According to PBE+D3(BJ), WTe2 (space group Pmn21) (+1% uniaxial strain along [010]) has a mean atomic volume of 24.8 Å^3/atom.
According to DFT-PBE, a sheet of ScSbSe2Te (+0.5% biaxial strain in its plane) has a lowest ω_opt(Γ) (< 0 if imaginary) of 49.47 cm⁻¹.